Computed values

HSE06 gives Bi substituting for Sn in a sheet of HfSn2S6 (1 in 8) an ionization energy of 7.1 eV.
r2SCAN gives the (101) facet of Ag-Cu compound Ag9Cu [P4/mmm, tetragonal] (8.5 Å thick layer) a work function of 4.2 eV.